Computed values

[DFT (r2SCAN)] self-trapped holes (a peroxide at charge +2) in amorphous In-Ga-Zn oxide (In:Ga:Zn = 1:4:1), on atoms within a few Å of an O site at the top of the valence band, originally bonded to Ga at 1.82 Å, Ga at 1.91 Å, In at 2.10 Å (remark: a learned potential made the glass; not checked against measurements, and a related check on crystals missed; one site in one model; includes a lasting rearrangement of the glass): E_CBM - E(+2/0) = 1.75 eV, E(+2/0) - E_VBM = 0.14 eV
[hybrid DFT (HSE06)] peroxide defect formed by hole self-trapping (charge state +2) in low-density a-InGaZnO4 (4.75 g/cm³), on atoms within a few Å of an O site at the VBM, initially bonded to Ga (1.85 Å), Zn (1.99 Å) and In (2.07 Å) (remark: a learned potential made the glass; not checked against measurements, and a related check on crystals missed; one site in one model): E_CBM - E(+2/0) = 1.89 eV, E(+2/0) - E_VBM = 0.35 eV
[DFT (r2SCAN)] wurtzite GaN in P63mc, F on N's site next to interstitial F, charge +1 (remark: such values missed their lab check): initial-state ΔBE(N 1s) vs. defect-free crystal (single atom at r = 3.0 Å from defect center) = 0.54 eV, mean N 1s BE shift vs. defect-free bulk in the initial-state approximation (2 atoms 3.1 Å from the defect centre, lower-valued of 2 groups at this distance) = 0.33 eV, initial-state N 1s core-level binding energy shift relative to the pristine crystal for an atom 3.1 Å from the defect center (higher value of 2 inequivalent site types at that distance) = 0.68 eV, initial-state ΔBE(N 1s) vs. defect-free crystal (single atom at r = 3.2 Å from defect center) = 0.64 eV, initial-state N 1s BE shift vs. pristine bulk (3-atom average, 3.3 Å from defect center, 3rd highest value of 3 site types there) = 0.27 eV, initial-state ΔEB(N 1s) w.r.t. perfect crystal (one atom at r = 3.3 Å from defect center, 2nd highest value of 3 site types at this r) = 0.58 eV
[ωB97M-V/SMD//B3LYP-D4 with no outer waters] aqueous [MnF6]³⁻, octahedral, quintet: lowest Wiberg index of any manganese–fluorine bond = 0.19, greatest Wiberg index W(Mn–F) = 0.40
[PBEsol (partly with r²SCAN force constants) + T-matrix and Boltzmann transport] beta-silicon nitride in P63/m, no. 176, P substitutional on Si, orientationally averaged, 1×10²⁰ cm⁻³ defects in the -1 charge state, P displaced on relaxation into an interstitial–vacancy-like pair, without phonon–carrier scattering (remark: the same calculation in r2SCAN missed its lab check on dopants that give free carriers; this method makes the pure crystal's conductivity far too high): κL (300 K, defect mass perturbation only) = 162 W m⁻¹ K⁻¹
[r²SCAN+rVV10] SiO2 in non-crystalline form, reaction Si-O + H2 → Si-H + H-O of one molecule with one Si-O bond, reaction product at one 1.62 Å bond chosen for a low-energy saddle point, where the attacked Si had 4 O neighbours and the leaving O had 2 Si, its other bond lying at 132° to this one (remark: a learned potential made the glass): d(Si–O) between the attacked and leaving atoms = 2.70 Å, distance between the attacked Si and the attacking H of the molecule = 1.46 Å, interatomic distance between the reacting molecule's attacking H and the migrating H = 3.34 Å, distance between the leaving-group oxygen and the transferring hydrogen = 0.97 Å
[hybrid DFT (HSE06)] carbon dangling bond back-bonded to three silicon atoms near the interface of Al2O3 with the (0001) face of 4H-SiC, in the 4H-SiC, 1.1 Å away from interface 2 with Al2O3, C face (000-1) (remark: one site in one model; one charge is only metastable; this method failed its lab check): optical charge-transition level from charge +1 to 0, relative to the 4H-SiC VBM = 0.37 eV, E(q = 0, geometry of q = +1) − E(q = 0, relaxed geometry) = 0.49 eV, mass-weighted distortion ΔQ (+1/0) = 1.2 amu^½ Å
[ωB97M-V//r²SCAN+rVV10] H-terminated 4H-SiC(11-20), reaction SiH3(g) + H* → SiH4(g) (abstraction by a radical) at a surface Si atom, 1.07 nm² surface cell (remark: not checked against measurements): adsorption energy of the reactant before it reacts (negative values mean binding) = -0.20 eV, energy of the separated products relative to the separated reactants = -0.02 eV, pre-desorption reaction energy, from separated reactants to adsorbed products = -0.25 eV, energy required to desorb the gaseous product = 0.22 eV
[PBEsol on HSE06 geometries] HfO2 on the Ga-terminated (001) face of GaAs, model's 12 Hf atoms bonded to seven O in the amorphous HfO2 in a stack (remark: atoms' shifts narrowly missed their lab check; one small model of the interface; the frozen core made Hf's shifts 21% too large in test molecules): mean initial-state Hf 4f binding energy shift relative to the average in the amorphous HfO2 interior = 0.10 eV, minimum Hf 4f binding energy shift without final-state screening, measured from the average line inside the amorphous HfO2 = -0.23 eV, upper end of the range of initial-state Hf 4f binding-energy shifts from the average line inside the a-HfO2 = 0.68 eV
[ωB97M(2)//PBE0-D3(BJ)] the gas-phase reaction Co(EtCp)2 → Co + [CH3][CH2][C]1[CH][CH][CH][CH]1[CH]1[CH][CH][CH][C]1[CH2][CH3] (remark: the same calculation in ωB97M-V missed its lab check on main-group barriers; the saddle lies below the separated products; a ground state's spin is unsure; a bond opens before this saddle, over an unknown barrier; the products need a change of spin): ΔH‡_298 (single step) = 318.2 kJ mol⁻¹
[PW6B95-D3(BJ)//ωB97X-D3(BJ)] gas-phase oxidative addition RhCp(CO) + HI → RhHCpI(CO) (remark: the same calculation in ωB97M-V missed its lab check on transition metals' reaction enthalpies): ΔH_rxn at 298 K = -203.1 kJ mol⁻¹
[rev-vdW-DF2] reaction Al(CH3CH(CH2)CH3)2I* → Al(CH3CH(CH2)CH3)I* + CH3CH(CH2)CH3* on Al-terminated θ-CuAl2(001) (remark: this method missed its lab check; an earlier saddle may be higher; no saddle was found on the path): proposed-path barrier height above the adsorbed initial state = 0.32 eV, barrier along the proposed path, relative to the gas-phase reactant = -1.38 eV
[rev-vdW-DF2//r²SCAN+rVV10] otherwise H-covered Si(001)-2×1, with its top two layers of Ge, reaction Cl* + H* → HCl(g) (recombinative desorption; both atoms leave one Ge atom) with both atoms from the first of two neighbouring top atoms that aren't dimerised (GeH-Cl and GeH-H), 2.36 nm² cell (remark: not checked against measurements): reaction energy with products at infinite separation = 1.11 eV, reaction energy with products still adsorbed = 0.92 eV, energy required to desorb the gaseous product = 0.18 eV
[DFT (r2SCAN)] amorphous multicomponent oxide with In, Ga and Zn cations in a mole ratio of 2:2:1, O atom (bonded to 2 In and 1 Ga; 3.73 Å from the defect) at interstitial H (charge -1; as H on metal; nearest metals In at 1.8 Å, In at 2.0 Å, Ga at 2.8 Å, In at 3.1 Å and Zn at 3.2 Å) (remark: such values missed their lab check; a learned potential made the glass; usually not the lowest form at this charge): ¹⁷O NMR quadrupolar coupling parameter C_Q = 4.21 MHz, asymmetry ηQ of the quadrupole coupling tensor = 0.07
[r²SCAN-D4//ωB97X-D3(BJ)] gas-phase dissociation MoCl2(PMe3) → MoCl(PMe3) + Cl (remark: not checked against measurements): D_0 = 4.06 eV
[ωB97M-V/SMD//B3LYP-D4] the aqueous cleavage of the Mo-O bond of MoO2(OH)-OMoO2OH (a cluster model of MoO3) by HBr, 3 further explicit waters, etchant at 1 mol/L, its parts already together, a path on which the metal first binds the new group (remark: this method missed its lab check; the vibrations don't confirm a saddle; the metal has fewer neighbors than in many solids, so may react far more easily than its film; the metal may hold too few waters; ωB97M-V's barriers on metals are below measured ones; forms with a further bridge, which can be much lower, were left out): gas-phase electronic contribution to the activation free energy at 25 °C = -61.4 kJ mol⁻¹, continuum solvation component of the Gibbs free energy barrier at 25 °C = 41.1 kJ mol⁻¹, ΔZPE term of the free-energy barrier ΔG‡ at 25 °C = 11.0 kJ mol⁻¹, thermal enthalpy contribution to ΔG‡ at 25 °C = -2.5 kJ mol⁻¹, −TΔS contribution to ΔG‡ at 25 °C = 63.3 kJ mol⁻¹